{"formula": "intermetallic YPd2Ga", "sg": "Pnma, No. 62", "case": "crystal structure from r²SCAN, lattice constants ordered c < b < a", "xc": "PBEsol + Boltzmann transport with a constant mean free path", "remark": "not checked against measurements", "transverse orbital magnetoresistance Δρ/ρ (averaged over three axes, with field times mean free path at 100 T nm) [%]": 2.9, "transverse orbital magnetoresistance Δρ/ρ (averaged over three axes, with field times mean free path at 1000 T nm) [%]": 65, "longitudinal orbital magnetoresistance Δρ/ρ (averaged over three axes, with field times mean free path at 100 T nm) [%]": 1.5, "longitudinal orbital magnetoresistance Δρ/ρ (averaged over three axes, with field times mean free path at 1000 T nm) [%]": 26}
{"formula": "Rh8Zn5B4 (rhodium zinc boride)", "sg": "Cmmm, No. 65", "case": "after r2SCAN structural relaxation, unit cell with c < a < b", "xc": "r2SCAN + Boltzmann transport with a constant mean free path", "remark": "not checked against measurements", "transverse orbital magnetoresistance Δρ/ρ (averaged over three axes, with field times mean free path at 100 T nm) [%]": 2.9, "transverse orbital magnetoresistance Δρ/ρ (averaged over three axes, with field times mean free path at 1000 T nm) [%]": 69, "longitudinal orbital magnetoresistance Δρ/ρ (averaged over three axes, with field times mean free path at 100 T nm) [%]": 1.5, "longitudinal orbital magnetoresistance Δρ/ρ (averaged over three axes, with field times mean free path at 1000 T nm) [%]": 26}
{"formula": "Ba3Ga2Al3", "sg": "P63/mmc", "case": "r2SCAN structure", "xc": "LAK + Boltzmann transport with a constant mean free path", "remark": "not checked against measurements", "transverse orbital magnetoresistance Δρ/ρ (averaged over three axes, with field times mean free path at 100 T nm) [%]": 2.1, "transverse orbital magnetoresistance Δρ/ρ (averaged over three axes, with field times mean free path at 1000 T nm) [%]": 46, "longitudinal orbital magnetoresistance Δρ/ρ (averaged over three axes, with field times mean free path at 100 T nm) [%]": 1.0, "longitudinal orbital magnetoresistance Δρ/ρ (averaged over three axes, with field times mean free path at 1000 T nm) [%]": 13}
{"formula": "SrAuSi3 (strontium gold silicide)", "sg": "I4mm, No. 107", "case": "r2SCAN-relaxed structure", "xc": "r2SCAN + spin-orbit coupling + Boltzmann transport with a constant mean free path", "remark": "not checked against measurements", "transverse orbital magnetoresistance Δρ/ρ (averaged over three axes, with field times mean free path at 100 T nm) [%]": 1.2, "transverse orbital magnetoresistance Δρ/ρ (averaged over three axes, with field times mean free path at 1000 T nm) [%]": 18, "longitudinal orbital magnetoresistance Δρ/ρ (averaged over three axes, with field times mean free path at 100 T nm) [%]": 0.46, "longitudinal orbital magnetoresistance Δρ/ρ (averaged over three axes, with field times mean free path at 1000 T nm) [%]": 4.4}
{"formula": "LaIr2As2 (lanthanum iridium arsenide)", "sg": "P4/nmm, No. 129", "case": "r2SCAN-relaxed structure", "xc": "r2SCAN + Boltzmann transport with a constant mean free path", "remark": "not checked against measurements", "transverse orbital magnetoresistance Δρ/ρ (averaged over three axes, with field times mean free path at 100 T nm) [%]": 1.6, "transverse orbital magnetoresistance Δρ/ρ (averaged over three axes, with field times mean free path at 1000 T nm) [%]": 34, "longitudinal orbital magnetoresistance Δρ/ρ (averaged over three axes, with field times mean free path at 100 T nm) [%]": 0.48, "longitudinal orbital magnetoresistance Δρ/ρ (averaged over three axes, with field times mean free path at 1000 T nm) [%]": 9.3}
{"formula": "intermetallic CaNi2Zn3", "sg": "P6/mmm, No. 191", "case": "r2SCAN-relaxed structure", "xc": "HSE06 + Boltzmann transport with a constant mean free path", "remark": "not checked against measurements", "transverse orbital magnetoresistance Δρ/ρ (averaged over three axes, with field times mean free path at 100 T nm) [%]": 8.0, "transverse orbital magnetoresistance Δρ/ρ (averaged over three axes, with field times mean free path at 1000 T nm) [%]": 100, "longitudinal orbital magnetoresistance Δρ/ρ (averaged over three axes, with field times mean free path at 100 T nm) [%]": 3.6, "longitudinal orbital magnetoresistance Δρ/ρ (averaged over three axes, with field times mean free path at 1000 T nm) [%]": 41}
{"formula": "Li2Sb (lithium antimonide)", "sg": "P-62c, No. 190", "case": "r2SCAN-relaxed structure", "xc": "HSE06 + Boltzmann transport with a constant mean free path", "remark": "not checked against measurements; this method found a gap on its coarse mesh, which may be false", "transverse orbital magnetoresistance Δρ/ρ (averaged over three axes, with field times mean free path at 100 T nm) [%]": 0.63, "transverse orbital magnetoresistance Δρ/ρ (averaged over three axes, with field times mean free path at 1000 T nm) [%]": 31, "longitudinal orbital magnetoresistance Δρ/ρ (averaged over three axes, with field times mean free path at 100 T nm) [%]": 0.47, "longitudinal orbital magnetoresistance Δρ/ρ (averaged over three axes, with field times mean free path at 1000 T nm) [%]": 21}
{"formula": "CaAu2Si2", "sg": "I4/mmm", "case": "r2SCAN structure", "xc": "LAK + Boltzmann transport with a constant mean free path", "remark": "not checked against measurements", "transverse orbital magnetoresistance Δρ/ρ (averaged over three axes, with field times mean free path at 100 T nm) [%]": 0.54, "transverse orbital magnetoresistance Δρ/ρ (averaged over three axes, with field times mean free path at 1000 T nm) [%]": 19, "longitudinal orbital magnetoresistance Δρ/ρ (averaged over three axes, with field times mean free path at 100 T nm) [%]": 0.25, "longitudinal orbital magnetoresistance Δρ/ρ (averaged over three axes, with field times mean free path at 1000 T nm) [%]": 11}
{"formula": "Zr2PdSb3", "sg": "P-4m2", "case": "r2SCAN structure", "xc": "r2SCAN + spin-orbit coupling + Boltzmann transport with a constant mean free path", "remark": "not checked against measurements", "transverse orbital magnetoresistance Δρ/ρ (averaged over three axes, with field times mean free path at 100 T nm) [%]": 2.9, "transverse orbital magnetoresistance Δρ/ρ (averaged over three axes, with field times mean free path at 1000 T nm) [%]": 82, "longitudinal orbital magnetoresistance Δρ/ρ (averaged over three axes, with field times mean free path at 100 T nm) [%]": 1.0, "longitudinal orbital magnetoresistance Δρ/ρ (averaged over three axes, with field times mean free path at 1000 T nm) [%]": 11}
{"formula": "intermetallic PdTl2", "sg": "I4/mcm, No. 140", "case": "r2SCAN-relaxed structure", "xc": "r2SCAN + spin-orbit coupling + Boltzmann transport with a constant mean free path", "remark": "not checked against measurements", "transverse orbital magnetoresistance Δρ/ρ (averaged over three axes, with field times mean free path at 100 T nm) [%]": 2.6, "transverse orbital magnetoresistance Δρ/ρ (averaged over three axes, with field times mean free path at 1000 T nm) [%]": 84, "longitudinal orbital magnetoresistance Δρ/ρ (averaged over three axes, with field times mean free path at 100 T nm) [%]": 1.2, "longitudinal orbital magnetoresistance Δρ/ρ (averaged over three axes, with field times mean free path at 1000 T nm) [%]": 24}
{"formula": "TaRhGe", "sg": "Pnma", "case": "r2SCAN structure, axes b < a < c", "xc": "PBEsol + Boltzmann transport with a constant mean free path", "remark": "not checked against measurements", "transverse orbital magnetoresistance Δρ/ρ (averaged over three axes, with field times mean free path at 100 T nm) [%]": 3.2, "transverse orbital magnetoresistance Δρ/ρ (averaged over three axes, with field times mean free path at 1000 T nm) [%]": 120, "longitudinal orbital magnetoresistance Δρ/ρ (averaged over three axes, with field times mean free path at 100 T nm) [%]": 1.2, "longitudinal orbital magnetoresistance Δρ/ρ (averaged over three axes, with field times mean free path at 1000 T nm) [%]": 21}
{"formula": "SrCu2As2 (strontium copper arsenide)", "sg": "I4/mmm, No. 139", "case": "r2SCAN-relaxed structure", "xc": "PBEsol + Boltzmann transport with a constant mean free path", "remark": "not checked against measurements", "transverse orbital magnetoresistance Δρ/ρ (averaged over three axes, with field times mean free path at 100 T nm) [%]": 1.6, "transverse orbital magnetoresistance Δρ/ρ (averaged over three axes, with field times mean free path at 1000 T nm) [%]": 39, "longitudinal orbital magnetoresistance Δρ/ρ (averaged over three axes, with field times mean free path at 100 T nm) [%]": 0.56, "longitudinal orbital magnetoresistance Δρ/ρ (averaged over three axes, with field times mean free path at 1000 T nm) [%]": 10}
{"formula": "calcium nickel nitride (CaNiN)", "sg": "P42/mmc, No. 131", "case": "r2SCAN-relaxed structure", "xc": "LAK + Boltzmann transport with a constant mean free path", "remark": "not checked against measurements", "transverse orbital magnetoresistance Δρ/ρ (averaged over three axes, with field times mean free path at 100 T nm) [%]": 0.92, "transverse orbital magnetoresistance Δρ/ρ (averaged over three axes, with field times mean free path at 1000 T nm) [%]": 28, "longitudinal orbital magnetoresistance Δρ/ρ (averaged over three axes, with field times mean free path at 100 T nm) [%]": 0.42, "longitudinal orbital magnetoresistance Δρ/ρ (averaged over three axes, with field times mean free path at 1000 T nm) [%]": 4.7}
{"formula": "Pt3Ge (platinum germanide)", "sg": "I4/mcm, No. 140", "case": "r2SCAN-relaxed structure", "xc": "r2SCAN + spin-orbit coupling + Boltzmann transport with a constant mean free path", "remark": "not checked against measurements; the lattice has imaginary phonons at 295 K in one or more functionals", "transverse orbital magnetoresistance Δρ/ρ (averaged over three axes, with field times mean free path at 100 T nm) [%]": 4.2, "transverse orbital magnetoresistance Δρ/ρ (averaged over three axes, with field times mean free path at 1000 T nm) [%]": 160, "longitudinal orbital magnetoresistance Δρ/ρ (averaged over three axes, with field times mean free path at 100 T nm) [%]": 0.63, "longitudinal orbital magnetoresistance Δρ/ρ (averaged over three axes, with field times mean free path at 1000 T nm) [%]": 10}
{"formula": "Td-tungsten ditelluride", "case": "structure optimized with r2SCAN, axes chosen so that c > b > a", "xc": "LAK + Boltzmann transport with a constant mean free path", "remark": "not checked against measurements; without dispersion, so weakly bound layers or chains may lie too far apart; its Fermi surface is small, so slight doping could change this greatly", "transverse orbital magnetoresistance Δρ/ρ (averaged over three axes, with field times mean free path at 100 T nm) [%]": 4.0, "transverse orbital magnetoresistance Δρ/ρ (averaged over three axes, with field times mean free path at 1000 T nm) [%]": 170, "longitudinal orbital magnetoresistance Δρ/ρ (averaged over three axes, with field times mean free path at 100 T nm) [%]": 1.3, "longitudinal orbital magnetoresistance Δρ/ρ (averaged over three axes, with field times mean free path at 1000 T nm) [%]": 13}
{"formula": "L10 PtZn", "case": "r2SCAN-relaxed structure", "xc": "PBEsol + Boltzmann transport with a constant mean free path", "remark": "not checked against measurements", "transverse orbital magnetoresistance Δρ/ρ (averaged over three axes, with field times mean free path at 100 T nm) [%]": 0.36, "transverse orbital magnetoresistance Δρ/ρ (averaged over three axes, with field times mean free path at 1000 T nm) [%]": 17, "longitudinal orbital magnetoresistance Δρ/ρ (averaged over three axes, with field times mean free path at 100 T nm) [%]": 0.077, "longitudinal orbital magnetoresistance Δρ/ρ (averaged over three axes, with field times mean free path at 1000 T nm) [%]": 1.7}
{"formula": "sudburyite (palladium antimonide)", "sg": "P63/mmc, No. 194", "case": "r2SCAN-relaxed structure", "xc": "HSE06 + Boltzmann transport with a constant mean free path", "remark": "not checked against measurements", "transverse orbital magnetoresistance Δρ/ρ (averaged over three axes, with field times mean free path at 100 T nm) [%]": 1.2, "transverse orbital magnetoresistance Δρ/ρ (averaged over three axes, with field times mean free path at 1000 T nm) [%]": 30, "longitudinal orbital magnetoresistance Δρ/ρ (averaged over three axes, with field times mean free path at 100 T nm) [%]": 0.69, "longitudinal orbital magnetoresistance Δρ/ρ (averaged over three axes, with field times mean free path at 1000 T nm) [%]": 14}
{"formula": "Y2C3", "sg": "I-43d", "case": "r2SCAN structure", "xc": "r2SCAN + Boltzmann transport with a constant mean free path", "remark": "not checked against measurements", "transverse orbital magnetoresistance Δρ/ρ (averaged over three axes, with field times mean free path at 100 T nm) [%]": 3.4, "transverse orbital magnetoresistance Δρ/ρ (averaged over three axes, with field times mean free path at 1000 T nm) [%]": 110, "longitudinal orbital magnetoresistance Δρ/ρ (averaged over three axes, with field times mean free path at 100 T nm) [%]": 0.91, "longitudinal orbital magnetoresistance Δρ/ρ (averaged over three axes, with field times mean free path at 1000 T nm) [%]": 10}
{"formula": "L12 TiPt3", "sg": "Pm-3m, No. 221", "case": "r2SCAN-relaxed structure", "xc": "r2SCAN + Boltzmann transport with a constant mean free path", "remark": "not checked against measurements", "transverse orbital magnetoresistance Δρ/ρ (averaged over three axes, with field times mean free path at 100 T nm) [%]": 2.5, "transverse orbital magnetoresistance Δρ/ρ (averaged over three axes, with field times mean free path at 1000 T nm) [%]": 73, "longitudinal orbital magnetoresistance Δρ/ρ (averaged over three axes, with field times mean free path at 100 T nm) [%]": 0.36, "longitudinal orbital magnetoresistance Δρ/ρ (averaged over three axes, with field times mean free path at 1000 T nm) [%]": 5.9}
{"formula": "HfCuSi (hafnium copper silicide)", "sg": "Pnma, No. 62", "case": "r2SCAN-relaxed structure, b < a < c", "xc": "HSE06 + Boltzmann transport with a constant mean free path", "remark": "not checked against measurements", "transverse orbital magnetoresistance Δρ/ρ (averaged over three axes, with field times mean free path at 100 T nm) [%]": 1.5, "transverse orbital magnetoresistance Δρ/ρ (averaged over three axes, with field times mean free path at 1000 T nm) [%]": 46, "longitudinal orbital magnetoresistance Δρ/ρ (averaged over three axes, with field times mean free path at 100 T nm) [%]": 0.98, "longitudinal orbital magnetoresistance Δρ/ρ (averaged over three axes, with field times mean free path at 1000 T nm) [%]": 27}
{"formula": "orthorhombic osmium diboride", "sg": "Pmmn, No. 59", "case": "r2SCAN cell and atomic positions, with b > c > a", "xc": "LAK + Boltzmann transport with a constant mean free path", "remark": "not checked against measurements", "transverse orbital magnetoresistance Δρ/ρ (averaged over three axes, with field times mean free path at 100 T nm) [%]": 0.59, "transverse orbital magnetoresistance Δρ/ρ (averaged over three axes, with field times mean free path at 1000 T nm) [%]": 23, "longitudinal orbital magnetoresistance Δρ/ρ (averaged over three axes, with field times mean free path at 100 T nm) [%]": 0.16, "longitudinal orbital magnetoresistance Δρ/ρ (averaged over three axes, with field times mean free path at 1000 T nm) [%]": 6.0}
{"formula": "intermetallic Ta6Zn7", "sg": "R-3m, No. 166", "case": "r2SCAN-relaxed structure", "xc": "r2SCAN + spin-orbit coupling + Boltzmann transport with a constant mean free path", "remark": "not checked against measurements", "transverse orbital magnetoresistance Δρ/ρ (averaged over three axes, with field times mean free path at 100 T nm) [%]": 3.4, "transverse orbital magnetoresistance Δρ/ρ (averaged over three axes, with field times mean free path at 1000 T nm) [%]": 92, "longitudinal orbital magnetoresistance Δρ/ρ (averaged over three axes, with field times mean free path at 100 T nm) [%]": 1.4, "longitudinal orbital magnetoresistance Δρ/ρ (averaged over three axes, with field times mean free path at 1000 T nm) [%]": 25}
{"formula": "Ta3B2", "sg": "P4/mbm", "case": "r2SCAN structure", "xc": "r2SCAN + Boltzmann transport with a constant mean free path", "remark": "not checked against measurements", "transverse orbital magnetoresistance Δρ/ρ (averaged over three axes, with field times mean free path at 100 T nm) [%]": 1.7, "transverse orbital magnetoresistance Δρ/ρ (averaged over three axes, with field times mean free path at 1000 T nm) [%]": 36, "longitudinal orbital magnetoresistance Δρ/ρ (averaged over three axes, with field times mean free path at 100 T nm) [%]": 0.53, "longitudinal orbital magnetoresistance Δρ/ρ (averaged over three axes, with field times mean free path at 1000 T nm) [%]": 7.2}
{"formula": "ScNi4As2 (scandium nickel arsenide)", "sg": "P42/mnm, No. 136", "case": "r2SCAN-relaxed structure", "xc": "PBEsol + Boltzmann transport with a constant mean free path", "remark": "not checked against measurements", "transverse orbital magnetoresistance Δρ/ρ (averaged over three axes, with field times mean free path at 100 T nm) [%]": 3.1, "transverse orbital magnetoresistance Δρ/ρ (averaged over three axes, with field times mean free path at 1000 T nm) [%]": 56, "longitudinal orbital magnetoresistance Δρ/ρ (averaged over three axes, with field times mean free path at 100 T nm) [%]": 1.7, "longitudinal orbital magnetoresistance Δρ/ρ (averaged over three axes, with field times mean free path at 1000 T nm) [%]": 21}